Relaxed structures from a DFT study of P on Se's site in Zn4SeS3 (P-43m)

They can include metastable forms and reference structures, such as a clean host or a free molecule. Learned potentials proposed many of the starting structures, and made any amorphous part.

A periodic cell (PS18Se5Zn24, charge -1), relaxed in r2SCAN:
48
Lattice="-5.4591 -5.4591 5.4591 -5.4591 5.4591 5.4591 -5.4591 0 -10.9182" pbc="T T T"
Zn -6.869 1.41 -6.878
S -8.193 -2.728 -5.454
Se -5.455 0.005 -5.472
S -8.191 2.731 -5.473
Zn -9.615 -4.139 -4.154
Zn -6.862 -1.4 -4.075
Zn -9.522 1.419 -4.066
S -10.91 -2.727 -2.735
S -5.459 -2.726 -2.73
S -8.187 0.002 -2.735
S -2.725 0.01 -2.73
S -10.927 2.73 -2.734
Zn -6.865 -4.064 -1.405
Zn -9.529 -1.4 -1.409
Zn -4.037 -1.401 -1.402
Zn -12.333 1.412 -1.411
Zn -6.855 1.401 -1.403
Zn -9.519 4.057 -1.424
S -8.188 -2.722 -0.002
Se -10.926 0.001 0
Se -5.45 0.004 -0.005
S -8.187 2.731 -0.003
Zn -1.309 -1.303 1.306
Zn -9.512 -4.064 1.401
Zn -12.342 -1.4 1.398
Zn -6.845 -1.399 1.405
Zn -9.52 1.401 1.397
Zn -4.044 1.413 1.409
Zn -6.856 4.058 1.419
S -10.916 -2.723 2.725
S -5.465 -2.728 2.729
S -13.651 0.012 2.725
S -8.188 0.002 2.728
S -2.727 -0.005 2.723
S -5.45 2.731 2.731
Zn -4.049 -1.402 4.047
Zn -6.767 -4.142 4.149
Zn -9.512 -1.401 4.071
Zn -6.855 1.418 4.064
P -5.46 -5.455 5.454
S -8.183 -2.729 5.45
Se -10.92 0.005 5.465
Se -5.457 -0.004 5.457
S -8.185 2.732 5.467
Zn -6.868 -1.401 6.867
Zn -9.507 1.41 6.874
S -8.192 -0.006 8.193
Zn -9.609 -1.305 9.609

A periodic cell (PS18Se5Zn24, charge +1), relaxed in r2SCAN:
48
Lattice="-5.4591 -5.4591 5.4591 -5.4591 5.4591 5.4591 -5.4591 0 -10.9182" pbc="T T T"
Zn -6.896 -1.258 -9.451
Zn -6.963 1.242 -6.925
S -8.049 -2.708 -5.51
Se -5.41 0.044 -5.514
S -8.155 2.706 -5.484
Se -10.96 -0.04 -5.393
P -11.208 -4.906 -4.889
Zn -9.087 -4.336 -4.33
Zn -6.747 -1.376 -4.09
Zn -9.55 1.406 -4.076
S -11.213 -3.321 -3.314
S -8.112 0.049 -2.795
S -10.882 2.784 -2.779
S -5.408 -2.695 -2.728
S -13.619 0.005 -2.726
S -2.699 0.021 -2.668
Zn -14.767 -1.573 -1.584
Zn -12.215 1.429 -1.482
Zn -6.781 -4.025 -1.416
Zn -4.029 -1.375 -1.355
Zn -6.803 1.452 -1.394
Zn -9.487 4.069 -1.422
Zn -9.106 -1.101 -1.136
S -8.139 -2.762 0.02
Se -10.88 -0.005 -0.045
Se -5.501 -0.019 0.015
S -8.167 2.75 -0.006
Zn -9.488 -4.084 1.426
Zn -12.244 -1.448 1.364
Zn -9.49 1.433 1.405
Zn -4.168 1.41 1.428
Zn -6.878 4.112 1.41
Zn -6.831 -1.422 1.473
S -10.886 -2.733 2.696
S -13.501 -0.055 2.748
S -8.177 0.031 2.737
S -5.503 -2.79 2.79
S -2.963 -0.068 2.798
S -5.524 2.782 2.811
Zn -9.591 -1.313 4.008
Zn -4.158 -1.495 4.147
Zn -6.905 -4.033 4.209
Zn -6.887 1.398 4.151
S -8.415 -2.693 5.413
Se -10.919 0.039 5.487
S -8.163 2.785 5.531
Zn -7 -1.474 6.743
Zn -9.528 1.437 6.88

A periodic cell (PS18Se5Zn24, charge +1, atomic moments summing to 1.3 μB), relaxed in r2SCAN:
48
Lattice="-5.4591 -5.4591 5.4591 -5.4591 5.4591 5.4591 -5.4591 0 -10.9182" pbc="T T T"
Zn -6.863 1.4 -6.857
S -8.191 -2.753 -5.487
Se -5.461 -0.005 -5.454
S -8.187 2.739 -5.469
Zn -9.481 -4.076 -4.067
Zn -12.296 -1.395 -4.073
Zn -6.868 -1.407 -4.057
Zn -9.516 1.41 -4.066
S -10.914 -2.77 -2.765
S -10.924 2.788 -2.788
S -8.19 0 -2.74
S -2.728 -0.029 -2.718
S -5.459 2.726 -2.73
Zn -6.856 -4.051 -1.402
Zn -9.505 -1.411 -1.417
Zn -4.084 -1.412 -1.39
Zn -14.937 -1.292 -1.365
Zn -12.292 1.418 -1.438
Zn -6.861 1.394 -1.394
Zn -9.523 4.053 -1.399
S -8.193 -2.738 -0.004
Se -10.905 0.006 -0.029
Se -5.466 -0.004 0.027
S -8.189 2.733 -0.005
Zn -9.522 -4.054 1.404
Zn -12.295 -1.408 1.381
Zn -6.871 -1.42 1.414
Zn -1.441 -1.291 1.373
Zn -9.509 1.395 1.394
Zn -4.086 1.425 1.43
Zn -6.849 4.05 1.39
S -13.645 -0.021 2.714
S -8.182 -0.005 2.733
S -10.921 2.724 2.721
S -5.462 -2.777 2.772
S -2.766 0.016 2.753
S -5.448 2.786 2.776
Zn -9.513 -1.405 4.05
Zn -6.915 -4.079 4.086
Zn -4.079 -1.401 4.074
Zn -6.857 1.41 4.054
Se -10.911 -0.003 5.45
P -5.453 5.428 5.44
S -8.192 -2.734 5.484
Se -5.46 0.014 5.454
S -8.174 2.753 5.46
Zn -9.514 1.408 6.852
S -8.156 0.019 8.154

A periodic cell (PS18Se5Zn24, charge +3), relaxed in r2SCAN with forces of up to 0.11 eV/Å left:
48
Lattice="-5.4591 -5.4591 5.4591 -5.4591 5.4591 5.4591 -5.4591 0 -10.9182" pbc="T T T"
Zn -6.972 1.208 -6.773
Zn -9.661 -1.538 -6.65
S -8.084 -2.75 -5.47
Se -5.387 0.003 -5.474
S -8.186 2.719 -5.466
Se -11.009 -0.055 -5.358
Zn -6.756 -1.377 -4.058
Zn -9.59 1.429 -4.06
Zn -8.983 -3.956 -3.845
S -11.126 -3.324 -3.239
S -8.14 0.054 -2.816
S -10.941 2.88 -2.84
S -13.655 0.025 -2.672
S -2.668 -0.016 -2.748
Zn -12.194 1.465 -1.485
Zn -4.025 -1.385 -1.391
Zn -6.816 1.442 -1.437
Zn -9.51 4.04 -1.415
Zn -9.085 -1.085 -1.129
Se -10.875 0.008 -0.069
S -8.167 2.723 -0.054
S -8.105 -2.795 -0.036
Se -5.472 0.003 -0.047
Zn -12.23 -1.444 1.309
Zn -6.821 -1.403 1.342
Zn -6.877 4.034 1.34
Zn -9.453 -4.07 1.378
Zn -9.478 1.439 1.368
Zn -1.597 -1.201 1.506
Zn -4.285 1.235 1.625
S -5.371 -2.689 2.634
S -10.866 -2.757 2.661
S -8.108 0.031 2.678
S -10.855 2.735 2.726
S -13.48 -0.115 2.773
S -5.551 2.76 2.805
S -2.986 -0.096 2.987
Zn -6.622 -4.127 3.737
Zn -9.705 -1.152 3.724
Zn -3.843 3.813 3.829
Zn -12.153 1.364 4.072
Zn -6.884 1.394 4.152
Se -10.805 -0.064 5.503
S -8.136 2.817 5.484
S -8.153 -3.141 5.69
P -6.483 -4.478 6.048
Zn -7.02 -1.384 6.837
Zn -9.424 1.432 6.799

A periodic cell (PS18Se5Zn24, atomic moments summing to 0.6 μB), relaxed in r2SCAN:
48
Lattice="-5.4591 -5.4591 5.4591 -5.4591 5.4591 5.4591 -5.4591 0 -10.9182" pbc="T T T"
Zn -6.806 -1.263 -9.514
S -8.213 0.009 -8.161
Zn -6.872 1.414 -6.857
S -8.206 -2.773 -5.463
Se -10.907 0.006 -5.462
Se -5.478 -0.012 -5.466
S -8.188 2.761 -5.466
Zn -9.52 -4.171 -4.06
Zn -6.873 -1.422 -4.059
Zn -9.51 1.421 -4.069
S -10.91 -2.77 -2.755
S -13.604 0.01 -2.762
S -8.19 -0.003 -2.74
S -2.74 0 -2.75
S -10.909 2.762 -2.742
Zn -6.837 -4.058 -1.382
Zn -9.514 -1.42 -1.423
Zn -4.049 -1.392 -1.4
Zn -14.969 -1.259 -1.35
Zn -12.298 1.413 -1.422
Zn -6.853 1.388 -1.4
Zn -9.504 4.051 -1.385
S -8.188 -2.733 -0.003
Se -10.906 -0.003 -0.017
Se -5.451 0.002 0.018
S -8.169 2.723 0.009
Zn -9.527 -4.066 1.39
Zn -12.3 -1.402 1.402
Zn -6.861 -1.406 1.411
Zn -9.508 1.389 1.401
Zn -4.058 1.431 1.415
Zn -6.846 4.066 1.411
S -5.469 -2.754 2.739
S -10.908 -2.733 2.732
S -8.171 0.01 2.745
S -10.909 2.726 2.732
S -13.616 -0.018 2.757
S -5.437 2.777 2.762
Zn -6.821 -4.165 4.094
Zn -9.5 -1.407 4.063
Zn -4.073 -1.421 4.06
Zn -6.844 1.432 4.069
P -5.461 -5.455 5.441
S -8.173 -2.75 5.448
Se -10.884 0.004 5.471
S -8.147 2.782 5.474
Zn -6.842 -1.417 6.835
Zn -9.49 1.431 6.861

A periodic cell (PS18Se5Zn24, charge +5), relaxed in r2SCAN:
48
Lattice="-5.4591 -5.4591 5.4591 -5.4591 5.4591 5.4591 -5.4591 0 -10.9182" pbc="T T T"
P -6.628 1.092 -9.728
Zn -9.788 -1.774 -6.538
Zn -6.844 1.399 -6.546
S -8.076 -2.762 -5.484
Se -5.405 -0.059 -5.466
S -8.241 2.778 -5.424
Zn -12.277 -1.15 -4.078
Zn -6.75 -1.409 -4.014
Zn -9.492 1.367 -4.035
Zn -12.487 3.674 -3.889
Zn -9.03 -3.888 -3.806
S -11.067 -2.998 -2.967
S -2.744 -0.075 -2.797
S -8.125 -0.007 -2.788
S -5.431 2.671 -2.805
S -13.642 0.041 -2.713
S -10.854 2.715 -2.732
Zn -4.073 -1.428 -1.455
Zn -12.201 1.345 -1.413
Zn -6.835 1.427 -1.439
Zn -9.468 4.054 -1.401
Zn -9.099 -1.111 -1.094
Se -5.458 -0.038 -0.092
S -8.169 2.704 -0.06
S -8.102 -2.801 0
Se -10.879 -0.047 -0.015
Zn -9.5 -4.085 1.337
Zn -6.806 -1.402 1.343
Zn -9.48 1.427 1.346
Zn -6.889 4.025 1.311
Zn -12.263 -1.426 1.369
Zn -4.362 1.398 1.374
S -2.546 0.171 2.542
S -8.115 -0.003 2.648
S -5.385 -2.763 2.664
S -10.877 2.67 2.716
S -13.54 -0.073 2.769
S -5.513 2.777 2.753
Zn -7.071 -3.897 3.598
Zn -9.8 -1.097 3.636
Zn -6.89 1.38 4.023
Zn -12.198 1.363 4.091
Se -5.4 0.046 5.387
S -8.186 2.717 5.401
Se -10.846 -0.091 5.47
S -7.92 -3 5.627
Zn -9.474 1.346 6.763
Zn -9.281 -1.633 9.252

A periodic cell (PS18Se5Zn24, charge +4, atomic moments summing to 0.5 μB), relaxed in r2SCAN:
48
Lattice="-5.4591 -5.4591 5.4591 -5.4591 5.4591 5.4591 -5.4591 0 -10.9182" pbc="T T T"
Zn -9.62 -1.528 -6.693
Zn -7.014 1.214 -6.679
S -8.088 -2.743 -5.483
Se -5.41 -0.023 -5.487
Se -10.945 -0.012 -5.423
S -8.208 2.74 -5.441
Zn -6.75 -1.397 -4.049
Zn -9.553 1.406 -4.046
Zn -8.97 -3.921 -3.834
S -11.095 -3.202 -3.061
S -2.744 -0.09 -2.81
S -8.128 0.03 -2.814
S -10.907 2.814 -2.796
S -13.65 0.027 -2.683
Zn -6.827 1.442 -1.451
Zn -4.07 -1.422 -1.407
Zn -12.199 1.421 -1.445
Zn -9.499 4.04 -1.408
Zn -9.083 -1.086 -1.118
Se -5.468 -0.004 -0.069
S -8.168 2.709 -0.065
S -8.104 -2.788 -0.015
Se -10.876 -0.019 -0.049
Zn -9.494 -4.076 1.33
Zn -12.244 -1.436 1.337
Zn -6.861 4.008 1.307
Zn -6.804 -1.4 1.351
Zn -9.477 1.432 1.356
Zn -1.584 -1.417 1.57
Zn -4.295 1.217 1.572
S -10.865 -2.765 2.658
S -5.393 -2.735 2.685
S -8.102 0.03 2.67
S -10.873 2.695 2.72
S -13.512 -0.1 2.776
S -5.513 2.753 2.763
S -2.91 -0.086 2.896
Zn -7.002 -3.951 3.584
Zn -9.765 -1.09 3.668
Zn -3.831 3.809 3.818
Zn -12.186 1.362 4.088
Zn -6.874 1.403 4.107
Se -10.813 -0.057 5.495
S -8.141 2.8 5.457
S -7.974 -3.133 5.653
P -6.373 -4.361 6.26
Zn -9.44 1.417 6.799
Zn -6.888 -1.275 6.882

A periodic cell (PS36Se11Zn48, charge -1), relaxed in r2SCAN:
96
Lattice="5.4591 10.9182 5.4591 5.4591 5.4591 -10.9182 -5.4591 10.9182 -5.4591" pbc="T T T"
Zn 1.395 14.975 -12.34
Se 0.003 10.922 -10.915
S 2.727 13.645 -10.921
Se 0.001 16.384 -10.922
S 2.727 19.112 -10.922
Zn 4.055 9.498 -9.529
Zn 1.407 12.315 -9.511
Zn -1.406 14.978 -9.535
Zn 4.058 14.973 -9.53
Zn 1.406 17.775 -9.517
Zn 4.058 20.443 -9.524
S 5.46 8.187 -8.196
S 2.734 10.916 -8.184
S -0.008 13.647 -8.195
S 5.462 13.655 -8.187
S 2.737 16.377 -8.184
S 5.459 19.113 -8.191
S 2.733 21.838 -8.179
S 5.453 24.568 -8.191
Zn 4.055 6.858 -6.887
Zn 1.383 9.519 -6.865
Zn 6.844 9.511 -6.88
Zn -1.428 12.318 -6.862
Zn 4.069 12.314 -6.86
Zn 1.388 14.973 -6.868
Zn 6.886 14.983 -6.856
Zn 1.393 20.437 -6.858
Zn 6.865 20.434 -6.851
Zn 4.072 23.252 -6.859
Zn 4.074 17.777 -6.85
Se 0.002 5.462 -5.455
S 2.722 8.187 -5.466
Se -0.004 10.924 -5.457
Se 5.462 10.916 -5.453
S -2.738 13.646 -5.458
S 2.728 13.646 -5.464
Se 0.005 16.376 -5.456
Se 5.467 16.375 -5.455
P 10.917 16.376 -5.459
S 2.731 19.107 -5.461
S 8.188 19.106 -5.47
S 8.187 13.651 -5.445
Zn -4.154 12.221 -4.152
Zn 9.61 15.068 -4.154
Zn 1.406 6.856 -4.052
Zn -1.422 9.516 -4.063
Zn 4.049 9.514 -4.071
Zn 1.4 12.316 -4.052
Zn 6.874 12.325 -4.057
Zn -1.421 14.969 -4.075
Zn 4.06 14.978 -4.065
Zn 6.884 17.781 -4.056
Zn 4.049 20.451 -4.055
Zn 1.401 17.785 -4.044
S -2.731 5.459 -2.729
S 2.733 5.456 -2.726
S -0.003 8.186 -2.731
S 5.454 8.187 -2.731
S -2.736 10.92 -2.735
S 2.733 10.918 -2.722
S 5.457 13.647 -2.727
S -0.005 13.653 -2.731
S -2.72 16.381 -2.72
S 2.737 16.379 -2.726
S 8.188 16.37 -2.733
S 0.012 19.109 -2.73
S 5.454 19.106 -2.738
S 2.725 21.829 -2.728
Zn 1.389 4.039 -1.404
Zn -1.399 6.851 -1.397
Zn 4.057 6.855 -1.39
Zn 1.388 9.514 -1.401
Zn -1.42 12.308 -1.419
Zn 4.068 12.317 -1.385
Zn 1.393 14.983 -1.401
Zn 6.861 14.99 -1.409
Zn -1.397 17.811 -1.395
Zn 4.057 17.792 -1.386
Zn 1.304 20.526 -1.306
Se 0.005 5.461 0.006
S 2.731 8.196 0.004
Se -0.005 10.924 -0.005
Se 5.463 10.916 0.009
S 8.178 13.647 -0.003
S 2.726 13.653 0.001
Se 0 16.386 0.001
S 2.727 19.109 -0.005
Zn 1.409 6.857 1.409
Zn 4.062 9.523 1.427
Zn 1.409 12.31 1.41
Zn 6.861 12.321 1.427
Zn 4.065 14.975 1.406
Zn 1.406 17.797 1.407
S 2.73 10.93 2.731
S 5.448 13.648 2.729
Zn 4.151 12.224 4.15

A periodic cell (PS36Se11Zn48, charge +1), relaxed in r2SCAN:
96
Lattice="5.4591 10.9182 5.4591 5.4591 5.4591 -10.9182 -5.4591 10.9182 -5.4591" pbc="T T T"
Zn 4.049 12.259 -12.32
Zn 1.359 14.913 -12.347
Zn 4.044 23.257 -12.274
Se -0.057 16.346 -10.994
Se 5.425 10.838 -10.908
S 2.72 13.611 -10.946
S 2.725 19.023 -10.935
Se 5.418 21.8 -10.927
P 5.149 5.987 -10.362
Zn 3.899 9.413 -9.664
Zn 1.404 12.27 -9.557
Zn -1.425 14.948 -9.551
Zn 1.319 17.715 -9.552
Zn 6.8 12.297 -9.547
Zn 4.031 14.95 -9.541
Zn 6.854 17.746 -9.479
Zn 4.02 20.409 -9.515
Zn 6.775 23.205 -9.496
S 5.128 7.567 -8.785
S 2.715 10.835 -8.232
S 0.012 13.626 -8.248
S 5.434 13.623 -8.205
S 2.683 16.347 -8.234
S 5.383 19.066 -8.218
S 2.668 21.812 -8.216
S 8.121 21.826 -8.186
S 5.383 24.554 -8.204
S 8.191 16.369 -8.13
Zn 3.889 6.694 -6.954
Zn 1.361 9.454 -6.907
Zn -1.339 12.301 -6.916
Zn 4.018 12.28 -6.93
Zn 1.383 14.95 -6.887
Zn 6.828 14.955 -6.858
Zn 3.986 17.743 -6.887
Zn 1.345 20.405 -6.889
Zn 6.703 20.474 -6.92
Zn 3.967 23.243 -6.878
Zn 9.465 17.789 -6.734
Zn 7.165 9.754 -6.622
S 2.713 8.125 -5.529
Se -0.009 10.862 -5.49
Se 5.412 10.873 -5.507
S 2.691 13.587 -5.504
S -2.642 13.658 -5.529
Se 5.365 16.325 -5.495
Se -0.007 16.367 -5.482
S 2.675 19.09 -5.475
S 7.936 19.109 -5.541
Se 5.365 21.86 -5.47
S 8.177 13.669 -5.438
Zn -3.633 11.994 -4.348
Zn 1.399 6.799 -4.093
Zn -1.337 9.427 -4.06
Zn 4.016 9.441 -4.1
Zn 1.387 12.262 -4.086
Zn 6.812 12.317 -4.078
Zn 3.991 14.925 -4.086
Zn -1.352 14.95 -4.071
Zn 6.721 17.737 -4.08
Zn 1.365 17.76 -4.066
Zn 4.007 20.421 -4.091
Zn 9.466 15.07 -4.014
S 5.418 8.147 -2.761
S 2.696 10.846 -2.767
S 5.349 13.565 -2.754
S -2.7 16.39 -2.775
S 2.71 5.412 -2.741
S 0.021 8.108 -2.728
S -2.633 10.811 -2.697
S 0.01 13.608 -2.744
S 2.675 16.341 -2.74
S 7.926 16.265 -2.711
S -0.036 19.127 -2.703
S 5.355 19.081 -2.734
S 2.678 21.858 -2.729
Zn 1.59 20.249 -1.568
Zn 1.359 4.011 -1.431
Zn 4.022 6.828 -1.416
Zn 1.385 9.473 -1.404
Zn 3.981 12.244 -1.403
Zn -1.338 12.271 -1.405
Zn 1.38 14.938 -1.386
Zn 6.684 14.87 -1.364
Zn 4.006 17.71 -1.403
S 2.711 8.152 0.008
Se 0.02 10.878 0.02
Se 5.415 10.878 -0.011
S 2.696 13.607 0.008
S 8.107 13.627 0.007
Se 5.373 16.339 0.034
S 2.681 19.078 0.033
Zn 3.998 9.529 1.403
Zn 6.763 12.316 1.391
Zn 3.991 14.939 1.439
S 5.387 13.606 2.755

A periodic cell (PS36Se11Zn48, charge +3), relaxed in r2SCAN:
96
Lattice="5.4591 10.9182 5.4591 5.4591 5.4591 -10.9182 -5.4591 10.9182 -5.4591" pbc="T T T"
S 2.686 10.973 -13.652
Zn 4.045 12.335 -12.282
Zn 1.355 14.949 -12.29
Zn 4.069 23.28 -12.268
Zn 1.773 20.775 -11.989
Se 5.43 10.875 -10.908
Se -0.028 10.953 -10.901
S -2.71 13.619 -10.895
S 2.722 13.656 -10.907
Se 0 16.383 -10.908
Se 5.497 16.354 -10.879
S 2.742 19.048 -10.918
Se 5.432 21.823 -10.91
P 4.383 6.448 -10.353
Zn 3.931 9.569 -9.595
Zn 1.423 12.328 -9.507
Zn 6.811 12.337 -9.519
Zn -1.393 14.969 -9.506
Zn 4.047 14.995 -9.505
Zn 1.362 17.78 -9.478
Zn 4.041 20.412 -9.514
Zn 6.758 23.288 -9.522
S 5.202 7.591 -8.719
S 5.382 24.704 -8.26
S 2.714 10.883 -8.175
S -2.753 10.963 -8.164
S 0.018 13.645 -8.196
S 5.462 13.672 -8.182
S 2.713 16.384 -8.192
S 5.42 19.046 -8.195
S 2.729 21.835 -8.197
Zn 6.555 20.68 -7.143
Zn -1.32 12.307 -6.866
Zn 4.052 12.34 -6.89
Zn 1.411 14.979 -6.859
Zn 1.385 20.448 -6.872
Zn 4.043 23.286 -6.917
Zn 3.877 6.666 -6.765
Zn 1.373 9.489 -6.839
Zn 6.848 14.988 -6.819
Zn 4.002 17.756 -6.817
S 2.726 8.184 -5.469
Se 5.434 10.93 -5.466
S 2.711 13.62 -5.471
S -2.669 13.689 -5.51
Se 0.005 16.392 -5.486
S 2.696 19.124 -5.455
Se -0.078 5.492 -5.397
S -2.772 8.222 -5.413
Se 0.01 10.907 -5.444
S 8.187 13.694 -5.426
Se 5.394 16.343 -5.442
S 8.185 18.716 -5.22
Zn -1.324 9.483 -4.053
Zn 4.05 9.495 -4.058
Zn 1.412 12.307 -4.053
Zn -1.327 15.009 -4.063
Zn 1.394 17.753 -4.07
Zn 4.011 20.451 -4.085
Zn 1.404 6.847 -4.049
Zn 6.839 12.346 -4.022
Zn 4.007 14.943 -4.049
Zn 9.287 15.153 -3.972
Zn -3.567 12.461 -3.891
Zn 6.588 17.625 -3.813
S 0.077 2.847 -2.861
S -2.694 16.421 -2.76
S 2.744 5.463 -2.734
S 0.002 8.149 -2.707
S 5.447 8.203 -2.728
S -2.654 10.841 -2.675
S 2.706 10.879 -2.743
S -0.001 13.639 -2.736
S 5.381 13.602 -2.714
S 2.7 16.373 -2.716
S -0.026 19.118 -2.726
S 5.339 19.155 -2.668
S 7.9 16.264 -2.499
Zn 1.64 20.191 -1.65
Zn 1.412 4.109 -1.411
Zn 4.052 6.87 -1.414
Zn 1.387 9.499 -1.405
Zn -1.308 12.294 -1.371
Zn 4.002 12.265 -1.406
Zn 1.378 14.97 -1.399
Zn 3.999 17.755 -1.364
Zn 6.656 14.819 -1.213
S 2.705 8.162 -0.003
Se 5.436 10.904 -0.008
S 2.702 13.635 -0.002
Zn 4.032 9.502 1.348
Zn 6.867 12.29 1.333
Zn 1.435 12.306 1.414
Zn 3.954 15.015 1.364
S 2.792 10.913 2.767
Zn 4.348 12.285 3.731

A periodic cell (PS36Se11Zn48, atomic moments summing to 0.6 μB), relaxed in r2SCAN:
96
Lattice="5.4591 10.9182 5.4591 5.4591 5.4591 -10.9182 -5.4591 10.9182 -5.4591" pbc="T T T"
Zn 1.379 17.656 -14.983
S -0.008 13.681 -13.657
Zn 1.405 14.973 -12.311
Se 0.007 10.925 -10.927
S 2.732 13.642 -10.911
Se 0.005 16.383 -10.917
S 2.727 19.108 -10.918
Zn 4.049 9.49 -9.547
Zn 1.409 12.311 -9.506
Zn -1.402 14.978 -9.526
Zn 4.062 14.981 -9.522
Zn 1.405 17.778 -9.511
Zn 4.055 20.45 -9.527
S 2.712 5.473 -8.166
S 5.464 8.164 -8.212
S -2.708 10.926 -8.205
S 2.743 10.9 -8.19
S 5.458 13.65 -8.187
S 0.006 13.659 -8.186
S 2.733 16.378 -8.19
S 5.446 19.115 -8.197
S 2.732 21.852 -8.194
Zn 4.055 6.865 -6.852
Zn 1.392 9.52 -6.862
Zn 6.862 9.507 -6.877
Zn -1.394 12.321 -6.864
Zn 4.058 12.317 -6.862
Zn 1.4 14.991 -6.854
Zn 6.858 14.989 -6.866
Zn 4.056 17.782 -6.864
Zn 6.861 20.436 -6.874
Zn 1.395 20.453 -6.866
Zn 4.064 23.256 -6.867
Se -0.007 5.464 -5.453
S -2.736 8.215 -5.467
S 2.732 8.202 -5.453
Se 0.002 10.926 -5.454
Se 5.48 10.928 -5.469
S 2.727 13.651 -5.461
S 8.219 13.701 -5.456
Se 5.46 16.389 -5.46
S 2.719 19.111 -5.472
S 8.187 19.087 -5.492
S -2.76 13.613 -5.45
Se -0.012 16.383 -5.442
Zn 1.412 6.853 -4.052
Zn -1.393 9.512 -4.06
Zn 4.066 9.532 -4.061
Zn 1.408 12.319 -4.053
Zn 6.884 12.352 -4.069
Zn -1.421 14.963 -4.056
Zn 4.051 14.993 -4.067
Zn 9.567 15.111 -4.066
Zn 6.866 17.788 -4.061
Zn 4.059 20.434 -4.078
Zn 1.392 17.807 -4.04
S 2.727 5.441 -2.718
S -2.734 5.474 -2.738
S 0.007 8.183 -2.728
S 5.458 8.193 -2.731
S -2.702 10.91 -2.706
S 2.731 10.919 -2.726
S -0.002 13.647 -2.733
S 5.447 13.652 -2.743
S 2.726 16.391 -2.729
S 5.455 19.114 -2.738
S 0.007 19.154 -2.712
Zn 1.376 4.031 -1.407
Zn -1.396 6.854 -1.398
Zn 4.056 6.857 -1.403
Zn 1.396 9.522 -1.399
Zn -1.386 12.328 -1.385
Zn 4.057 12.322 -1.403
Zn 1.39 14.991 -1.407
Zn 6.84 14.975 -1.401
Zn -1.388 17.812 -1.396
Zn 4.051 17.796 -1.397
Zn 1.388 20.563 -1.35
Se 0.006 5.454 0.006
S 2.731 8.191 -0.003
Se 0.005 10.926 0.004
Se 5.459 10.93 0.001
S 2.72 13.656 -0.016
S 8.18 13.657 -0.006
Se 0.001 16.392 0.001
Zn 1.404 6.864 1.403
Zn 4.053 9.529 1.399
Zn 1.394 12.338 1.393
Zn 6.863 12.325 1.408
Zn 4.046 14.972 1.4
Zn 1.399 17.809 1.398
S 2.736 5.473 2.737
S 2.705 10.925 2.705
S 5.434 13.626 2.73
Zn 4.092 12.201 4.091
P 5.452 10.921 5.436

A periodic cell (PS36Se11Zn48, charge +2, atomic moments summing to 0.6 μB), relaxed in r2SCAN:
96
Lattice="5.4591 10.9182 5.4591 5.4591 5.4591 -10.9182 -5.4591 10.9182 -5.4591" pbc="T T T"
Zn 4.056 12.265 -12.31
Zn 1.373 14.94 -12.318
Zn 4.079 23.25 -12.285
Se -0.048 16.369 -10.97
Se 5.43 10.84 -10.89
S 2.725 13.62 -10.941
S 2.732 19.035 -10.921
Se 5.432 21.806 -10.915
P 5.133 6.107 -10.282
Zn 3.847 9.474 -9.66
Zn 1.399 12.292 -9.558
Zn 6.807 12.308 -9.529
Zn -1.425 14.956 -9.539
Zn 4.033 14.961 -9.531
Zn 1.33 17.744 -9.515
Zn 6.853 17.755 -9.485
Zn 4.026 20.417 -9.512
Zn 6.789 23.216 -9.504
S 5.113 7.633 -8.764
S 2.695 10.865 -8.214
S -2.749 10.953 -8.173
S 0.012 13.64 -8.241
S 5.43 13.628 -8.198
S 2.686 16.358 -8.223
S 5.39 19.078 -8.216
S 2.68 21.834 -8.217
S 8.136 21.839 -8.192
S 5.394 24.601 -8.217
S 8.193 16.366 -8.128
Zn 3.869 6.691 -6.89
Zn 1.369 9.474 -6.888
Zn -1.307 12.315 -6.894
Zn 4.018 12.296 -6.913
Zn 1.386 14.957 -6.882
Zn 6.797 14.977 -6.861
Zn 3.991 17.761 -6.883
Zn 1.367 20.427 -6.867
Zn 6.698 20.5 -6.94
Zn 3.963 23.258 -6.865
Zn 9.376 17.811 -6.745
Zn 7.184 9.772 -6.604
S 2.713 8.145 -5.508
Se -0.001 10.87 -5.47
Se 5.411 10.875 -5.502
S -2.645 13.65 -5.504
S 2.688 13.595 -5.493
S 8.175 13.674 -5.465
Se 5.354 16.336 -5.485
Se -0.003 16.368 -5.474
S 2.693 19.106 -5.464
S 7.913 19.139 -5.527
Se 5.374 21.883 -5.478
S -2.752 8.18 -5.403
Zn -3.592 11.983 -4.302
Zn 1.412 6.803 -4.075
Zn 4.03 9.457 -4.071
Zn 1.394 12.269 -4.073
Zn 6.803 12.313 -4.071
Zn 3.975 14.936 -4.079
Zn 1.39 17.748 -4.069
Zn 6.677 17.773 -4.087
Zn 4.027 20.439 -4.087
Zn -1.303 9.442 -4.031
Zn -1.338 14.957 -4.05
Zn 9.381 15.001 -3.993
S 2.7 10.854 -2.753
S 5.356 13.58 -2.757
S -2.69 16.397 -2.765
S 2.724 5.421 -2.725
S 0.032 8.101 -2.716
S 5.429 8.169 -2.735
S -2.61 10.814 -2.664
S 0.019 13.615 -2.729
S 7.939 16.305 -2.734
S 2.694 16.358 -2.715
S -0.013 19.128 -2.712
S 5.365 19.105 -2.711
Zn 1.651 20.209 -1.607
Zn 1.374 4.03 -1.412
Zn 4.033 6.843 -1.397
Zn 1.392 9.471 -1.395
Zn -1.319 12.29 -1.38
Zn 3.984 12.251 -1.402
Zn 1.39 14.945 -1.381
Zn 6.694 14.866 -1.381
Zn 4.025 17.73 -1.376
S 2.714 8.157 0.022
Se 0.028 10.877 0.026
Se 5.422 10.898 -0.004
S 2.704 13.61 0.018
S 8.103 13.641 0.014
Se 5.405 16.34 0.035
Zn 4.021 9.524 1.397
Zn 6.778 12.302 1.411
Zn 4 14.934 1.439
S 5.393 13.59 2.797
